First-principles data

Formula, Symmetry, Case, Method, Remark, Result
Cs4CdZnSn2, C2/m, -, DFT-LDA, doubtful: the gap is so narrow that the bands may be inverted, effective mass of electrons 0.34 m0
GeSi3C3Sn, P3m1, -3% uniaxial strain along [0001], r²SCAN, -, average transverse strain 0.538 %
rhombohedral Li5HF4, R-3m, "(0001)-plane biaxial strain: +4.5%, cell clamped out of plane", HSE, -, effective mass of electrons 0.72 m0
PtAg, R-3m, "+1% biaxial strain in the (0001) plane, other dimensions held", r²SCAN, -, density of electronic states g(E) within roughly 0.2 eV on either side of the Fermi level 0.657 states/eV per atom; average vF 5.518 10⁵ m/s; E(ε) − E(0) 4.086 meV per atom; ⟨σ∥⟩ (tension positive) 3.975 GPa